Computed values

rev-vdW-DF2 predicts that *CoCl$_2$ → *CoCl + *Cl over Co(0001) (remark: this method missed its lab check; it probably has a faster way to split) has an activation barrier from the adsorbed reactant of 0.23 eV and an energy of the transition state relative to the gas-phase reactant of -3.15 eV.

r²SCAN-D4//ωB97X-D3(BJ) gives the gas-phase dissociative ionization e⁻ + GaCl(NMe3) → GaCl⁺ + NMe3 + 2 e⁻ (remark: not checked against measurements) a thermochemical threshold energy at 0 K of 10.44 eV.

LC-ωPBE-D3(BJ)/SMD//B3LYP-D4 gives the aqueous cleavage of the Si-O bond of Si(OH)3-OSiF3 (a cluster model of SiO2) by HF with H3O⁺ (3 further explicit waters, etchant at 1 mol/L, its parts already together, associative path) (remark: this method missed its lab check) a Gibbs energy of the reactant complex relative to the separated reactants (25 °C) of 29.8 kJ/mol, a Gibbs energy of the first transition state relative to the separated reactants (Si-F forms and H transfer, 25 °C) of 51.7 kJ/mol, a Gibbs energy of the intermediate relative to the separated reactants (adduct, 25 °C) of 23.6 kJ/mol, a Gibbs energy of the second transition state relative to the separated reactants (Si-O breaks and H transfer, 25 °C) of 42.8 kJ/mol and a Gibbs energy of the product complex relative to the separated reactants (25 °C) of 20.1 kJ/mol.

scalar-relativistic ωB97M-V gives the aluminum–hafnium neutral-atom pair in isolation (lowest electronic state found, head-on collision, vs. center-of-mass energy) (remark: not checked against measurements) a distance of closest approach (at 300 eV) of 0.775 Å, a distance of closest approach (at 1000 eV) of 0.548 Å and a distance of closest approach (at 3000 eV) of 0.3796 Å.

HSE06 on r²SCAN geometries predicts that an O atom (bonded to 1 In, 1 Ga and 1 Zn; 2.74 Å from the defect) at an O vacancy holding one H (charge +1; as H on metal; the missing O was bonded to 2 In, 1 Ga and 1 Zn; nearest metals Ga at 1.8 Å, In at 2.2 Å, In at 2.3 Å, Zn at 2.4 Å and In at 3.6 Å) in non-crystalline InGaZnO$_4$ formed by cooling at 270 kelvin per picosecond (remark: such values missed their lab check; a learned potential made the glass; the sign means little, as η is near 1) has a quadrupole coupling C_Q of ¹⁷O of -2.65 MHz.

dielectric-dependent range-separated hybrid r²SCAN predicts that N-for-Se substitution in a suspended 2H Janus WSSe monolayer (remark: such values missed their lab check) has a transition level above valence band (+1/0) of 0.19 eV, a transition level below conduction band (+1/0) of 2.58 eV, a transition level relative to the vacuum level (+1/0) of -5.93 eV, a transition level above valence band (0/-1) of 1.21 eV, a transition level below conduction band (0/-1) of 1.55 eV and a transition level relative to the vacuum level (0/-1) of -4.91 eV.

DFT (PBEsol) gives wurtzite GaN with Dy on 25% of the cation sites (stress-free, one quasi-random Ga36Dy12N48 cell, single domain) (remark: not checked against measurements) an elastic constant C11 of 249 GPa, an elastic constant C12 of 124 GPa, an elastic constant C13 of 112 GPa, an elastic constant C33 of 238 GPa and an elastic constant C44 of 66 GPa.

r²SCAN+rVV10 predicts that the Ag_6 cluster on H-terminated 4H-SiC(0001) (one H per top-layer Si atom) (most stable three-dimensional or standing geometry) has a shortest Ag-Ag distance within the cluster of 2.67 Å, a shortest distance to a surface H atom of 2.17 Å, a net Bader charge on the cluster of 0.05 e, a net Hirshfeld spin moment on the cluster of 0.0 μB and an adhesion energy against the free cluster frozen in this shape (positive if bound) of 1.20 eV.

DFT-LDA predicts that C/O co-substituted wurtzite-type Al$_{0.67}$Sc$_{0.33}$N with anion fractions x_C = 2.08% and x_O = 2.08% (zero stress, one Al$_{32}$Sc$_{16}$CN$_{46}$O special quasirandom structure (SQS)) has a static permittivity perpendicular to c (at fixed strain) of 9.87 and a static permittivity along c (at fixed strain) of 14.40.

r²SCAN+rVV10 with HSE06 band edges gives Ni on Ge's site in α-GeSe (space group Pnma) (remark: less sure for a partly filled d or f shell; this method missed its lab check) a transition level above valence band (0/-1) of 0.67 eV, a transition level below conduction band (0/-1) of 0.69 eV, a transition level above valence band (-1/-2) of 0.93 eV and a transition level below conduction band (-1/-2) of 0.43 eV.

optB88-vdW//r²SCAN+rVV10 predicts that an inhibitor layer of methoxytrimethylsilane (bound by SiMe3(OMe) → SiC4H11O* + ½ H2) on clean Ru(0001) surface (cell footprint 1.57 nm²) (remark: r2SCAN+rVV10 missed its lab check on layers' densities and losses; a molecule has in effect broken) has a saturation coverage (until sites run out or further molecules gain over 0.9 eV less than the first) of 2.5 molecules per nm².

HSE06 hybrid DFT gives regular Si–Si bond near the Si(001)/SiO$_2$ interface (0.2 Å into the amorphous SiO2 from interface 2, total charge 0, reaction: Si-Si + HCl → Si-Cl + H-Si) (remark: one path at one site in one model; an end point may not be fully relaxed; the path dips below its end; not checked against measurements) an energy of the final state relative to the neutral site alone and HCl in the gas of 2.23 eV.

ωB97M-V//ωB97X-D3(BJ) predicts that the gas-phase dissociation AlCl2(NHtBu)⁺ → AlCl2⁺ + NHtBu (remark: not checked against measurements) has a dissociation energy at 0 K of 3.46 eV.

ωB97M-V//ωB97X-D3(BJ) gives bond cleavage in gaseous OsO$_3$F$_2$⁻ yielding OsO$_3$F⁻ and a neutral F atom (remark: not checked against measurements) a dissociation energy at 0 K of 3.79 eV.

HSE06 hybrid DFT gives monoclinic (P21/c) Hf0.5Zr0.5O2 with Si on 3.12% of the cation sites and uncompensated vacancies on 3.12% of the O sites (stress-free, one quasi-random Zr16Hf15SiO62 cell) (remark: not checked against measurements) a mean static permittivity (at fixed strain) of 18.8, a mean optical permittivity of 4.74, a lowest principal static permittivity (at fixed strain) of 15.0, a middle principal static permittivity (at fixed strain) of 19.4 and a highest principal static permittivity (at fixed strain) of 21.9.

LAK on r²SCAN geometries predicts that a Zn atom (neighbours O at 1.95, 1.95 and 2.05 Å; nearest metal Ga at 2.64 Å; 4.6 Å from the defect) at an O vacancy holding one H (charge 0; as H on metal; the missing O was bonded to 2 Ga and 2 Zn; nearest metals Zn at 1.9 Å, Zn at 2.0 Å, Ga at 2.4 Å, Ga at 2.4 Å and Zn at 3.1 Å) in amorphous Ga-Zn-O with Ga:Zn = 1:1 (remark: a learned potential made the glass; this form is never the stable one in HSE06) has a net s spin on the atom (in its PAW sphere) of 0.043 electrons, a net p spin on the atom (in its PAW sphere) of 0.045 electrons and a net d spin on the atom (in its PAW sphere) of 0.009 electrons.

DFT-LDA predicts that (Lu, Nb) co-doped monoclinic ZrO$_2$ (P21/c) with 3.12% Lu and 3.12% Nb on the cation sites (zero stress, one Zr$_{30}$LuNbO$_{64}$ special quasirandom structure (SQS)) (remark: not checked against measurements) has an energy relative to the polar Pca21 phase of -38.4 meV per formula unit.

ωB97M-V/SMD//B3LYP-D4 with no outer waters gives the aqueous half-reaction [MoF3(OH)2(H2O)]⁻ + H⁺ + e⁻ ⇌ [MoF3(OH)(H2O)2]⁻ (remark: this method missed its lab check; the method's mean absolute error on like measurements is 0.49 V) a standard reduction potential vs SHE of -0.36 V.

PBE0-D3(BJ)//ωB97X-D3(BJ) gives the reaction BrF$_2$(g) → BrF(g) + F(g) (remark: not checked against measurements) a bond dissociation energy at 0 K of 1.43 eV.

r²SCAN+rVV10//rev-vdW-DF2 predicts that AlI$_4$ adsorbed on the Al-terminated (110) surface of γ-TiAl (remark: the same calculation in rev-vdW-DF2 missed its lab check; the slab's lower magnetic state isn't used) has a formation energy (against Al(s), HI(g) and H2(g)) of -6.09 eV.

a collision-limit estimate on PBE0-D3(BJ) predicts that the gas-phase reaction TeH(tBu) → TeH + tBu (remark: not checked against measurements; spin-orbit coupling is treated only roughly) has a log10 of an upper bound on the high-pressure rate constant in s⁻¹ (200 °C) of -2.3, a log10 of an upper bound on the high-pressure rate constant in s⁻¹ (300 °C) of 1.2 and a log10 of an upper bound on the high-pressure rate constant in s⁻¹ (400 °C) of 3.7.

r²SCAN on r²SCAN+rVV10 geometries gives a surface O atom (bonded to Si, and to Hf of the adsorbate; 0.3 Å below the adsorbate-free surface's top heavy atom) beside the adsorbed product of the step O-HfCl3* + H2O → O-HfCl2(OH)* + HCl (earlier: HfCl4 binds at O-H and loses Cl as HCl) on SiO$_2$(101) (α-cristobalite, single SiOH: 4.9 nm⁻²) (at a coverage of 0.61/nm²) (remark: the product may have lower forms) a Bader charge of O (ground state) of -1.43 e and a Bader charge of O (with the core hole, counting its charge) of -0.82 e.

HSE06-D3(BJ)//r²SCAN+rVV10 predicts that the reaction Sr* + 2 F* + 2 Sn(acac)2(g) → Sr vacancy + Sr(acac)2(g) + 2 SnF(acac)(g) at a top Sr atom (originally bonded to 7 F) on SrF2(111) (1.29 nm² cell) (remark: r2SCAN+rVV10 missed its lab check on which materials etch) has an overall reaction energy per atom removed of 5.11 eV.

r²SCAN+rVV10 predicts that polar orthorhombic (Pca21) HfO2 with Ba on 3.12% of the cation sites and compensating vacancies on 1.56% of the O sites ((111) film at -2% biaxial strain, one quasi-random Hf31BaO63 cell) (remark: not checked against measurements) has a lattice constant a of 5.207 Å, a lattice constant b of 4.982 Å and a lattice constant c of 5.031 Å.